Cr-Ir compound CrIr (space group P4/mmm, No. 123), in the unit cell of VIr; r2SCAN; calculated band gap: 0.00 eV